Within HISS+SOC, tetragonal AgInCl4 (I-4, no. 82) (at 3 GPa) is found to have a volume of 25.8 Å³ per atom.
inverse Heusler Fe2CoSi (F-43m) (-0.75% biaxial strain in the (001) plane) was studied in DFT (PBEsol), where its volume equals 10.5 Å³ per atom.
orthorhombic TaIrPtNi (Pmmm, no. 47) was studied in MACE-MPA-0 (machine-learned potential), where its lowest optical phonon at the zone centre (negative if imaginary) equals 104.3 cm⁻¹.
Within optB88-vdW, Au3Ag3Al2 (P-62m) is found to have a density of states within about 0.2 eV of the Fermi level of 0.232 states/eV per atom.
Within DFT (PBEsol), monoclinic SrPb5Se6 (C2/m, no. 12) is found to have a lowest optical phonon at the zone centre (negative if imaginary) of 46.72 cm⁻¹.
Within DFT-LDA, trigonal TiGe2O6 (P-31m, no. 162) is found to have a static dielectric constant of 28.7.
Within DFT (r2SCAN), tetragonal Nb4Mn (I4/m, no. 87) (+3% biaxial strain in the (001) plane) is found to have a lattice constant a of 7.433 Å, a lattice constant c of 3.086 Å, a density of 8.310 g/cm³, a mean distance to the nearest neighbour of 2.720 Å, a shortest distance from Nb to its first shell of neighbours of 2.720 Å and a longest distance from Nb to its first shell of neighbours of 3.455 Å.
tetragonal BeCdZn2Te4 (P-4m2, no. 115) was studied in rev-vdW-DF2, where its computed smallest direct gap equals 1.246 eV.
monoclinic Tl2HSeBr (P2_1/m, no. 11) (+1.2% biaxial strain in the (001) plane) was studied in r2SCAN+rVV10, where its energy relative to the unstrained cell equals 0.532 meV/atom and its mean in-plane stress, positive in tension equals 0.264 GPa.
trigonal TiZrV2N4 (P3m1, no. 156) was studied in TPSS, where its density of states within about 0.2 eV of the Fermi level equals 0.573 states/eV per atom.
trigonal MgCdZn4O6 (P3m1, no. 156) was studied in DFT (r2SCAN) (remark: without LO-TO splitting), where its highest zone-center phonon equals 620 cm⁻¹.
Lu2PtO2 (I4/mmm) (on the lattice of La2PtO2) was studied in DFT (r2SCAN), where its mean distance to the nearest neighbour equals 2.503 Å and its mean distance from the Lu site to its 4 nearest neighbours equals 2.251 Å.
trigonal ordered InP0.25Sb0.75 (P3m1, no. 156) was studied in SevenNet-0 (machine-learned potential), where its lowest optical phonon at the zone centre (negative if imaginary) equals 25.97 cm⁻¹.
cubic MgPdF6 (Fm-3m, no. 225) was studied in DD-RSH-CAM, where its computed smallest direct gap equals 7.975 eV.
monoclinic Zn3SSeTe (Cm, no. 8) was studied in MACE-MPA-0 (machine-learned potential), where its volume equals 24.3 Å³ per atom.
tetragonal ordered Sr0.5Ca0.5O (I4_1/amd, no. 141) was studied in revTPSS, where its volume equals 15.7 Å³ per atom.
Within DFT (PBEsol), rhombohedral Hf2V2W3 (R-3m, no. 166) (remark: without LO-TO splitting) is found to have a highest zone-center phonon of 232 cm⁻¹.
Within SCAN, rhombohedral MgLa2GeO6 (R-3, no. 148) (at 5 GPa) is found to have a computed smallest direct gap of 5.129 eV.
Within HISS, tetragonal Pd5CdAs (P4/mmm, no. 123) (on the lattice of Pd5InAs) is found to have a computed band gap of 0.00 eV.
monoclinic Ag2AuCoO4 (Pm, no. 6) (on the lattice of Na2AuCoO4) was studied in r2SCANh (remark: doubtful), where its computed band gap equals 1.98 eV.
Within DFT (PBEsol), Ba5RaAs3I3 (Cm) is found to have a shear modulus (Hill average) of 14.25 GPa, a Young's modulus (Hill average) of 36.23 GPa, a highest zone-centre vibration of the computed cell of 134.7 cm⁻¹, an energy of mixing from Ra2AsI and Ba2AsI in the R-3m structure of 1.706 meV/atom, a Poisson's ratio (Hill average) of 0.271 and a longitudinal speed of sound in a polycrystal of 2.968 km/s.
Within SCAN+rVV10, tetragonal LaOsSi3 (I4mm, no. 107) is found to have a volume of 18.0 Å³ per atom.
trigonal NbW4Mo (P3m1, no. 156) was studied in hybrid DFT (HSE06) (remark: doubtful), where its density of states within about 0.2 eV of the Fermi level equals 0.349 states/eV per atom.
Within Stillinger-Weber (force field), rhombohedral ordered Cd0.4Hg0.6S (R3m, no. 160) is found to have a volume of 25.0 Å³ per atom.
BrCl (Cmcm) was studied in DD-PBE0, where its computed band gap equals 2.93 eV.
tetragonal LiSr2AsO (P4/mmm, no. 123) was studied in DFT (r2SCAN), where its hole mass (harmonic mean over directions) equals 0.188 m_e.
hexagonal V4AlSnC2 (P-6m2, no. 187) was studied in DFT (PBEsol), where its volume equals 12.4 Å³ per atom.
orthorhombic Nb5Cr (Cmmm, no. 65) was studied in PET-OMat-S (machine-learned potential), where its formation energy equals 0.07 eV per atom.
Within PET-OMat-S (machine-learned potential), TaCrMn (Imma) is found to have a formation energy of -0.19 eV per atom.
Mg4ZnS2TeSe2 (Cm) was studied in DFT (PBEsol), where its electron effective mass equals 0.19 electron masses.
In experiments on unstrained YC2 (CaC2 type (C11a), body-centred tetragonal, I4/mmm), the band gap is 0 eV (a metal, no gap). CaC2-type YC2 (+1% uniaxial strain along [110]) was studied in MS2, where its computed band gap equals 0.00 eV.
1T-VTe2 (-4.5% biaxial strain in the (0001) plane) was studied in HSE12s, where its largest spin moment on one atom equals 1.952 μB.